DFT results

We ran r2SCAN+rVV10 on MnOCl₂·2H₂O (C2/m, #12) and found that its calculated band gap is 0.73 eV.